Ca2Pd2In in Immm
functional: PET-OMAD-S (machine-learned potential)
formation energy from the elements: -0.71 eV per atom